Calculated properties

Task: estimate the DFT (r2SCAN) result for FeNiAs₄ (iron nickel arsenide) (space group No. 10).
Answer: volume 16 Å³/atom

Q: What does r²SCAN+rVV10 give for ordered LiSr₀.₅Ca₀.₅Sb (space group No. 164)?
A: The volume is 26 Å³/atom.

Q: What does DFT (r2SCAN) give for Pd₅InSi (palladium indium silicide) (space group No. 123)?
A: The volume is 16 Å³/atom.

Task: estimate the DFT (r2SCAN) result for NpCr2Si2C (space group P4/mmm).
Answer: volume 14 Å³/atom

Q: What does DFT (r2SCAN) give for Y3ZnGe2 (space group Pnma)?
A: The volume is 23 Å³/atom.

Task: estimate the DFT (r2SCAN) result for the Ba-Pt-Au-Ga compound BaPt₃AuGa (space group No. 187).
Answer: volume 20 Å³/atom

Q: What does DFT (r2SCAN) give for the Co-Al compound CoAl₃ (space group No. 63)?
A: The volume is 14 Å³/atom.

Q: What does DFT (r2SCAN) give for Li₂MnInS₄ (lithium manganese indium sulfide) (space group No. 10)?
A: The volume is 18 Å³/atom.